DFT results

When Ge diffusion along the coincidence interface of Rh(111) with Ti-terminated TiN(111) (matched at 16:13 surface cells, rotated by 13.9°, TiN strained by -0.4% and -0.4%) is calculated with RPBE (remark: the same calculation in r2SCAN missed its lab check; an idealized interface; metastable, as the host can rebuild around the defect), the E(Ge_Rh + V_Rh pair) − E(most stable Ge state there) is 1.20 eV.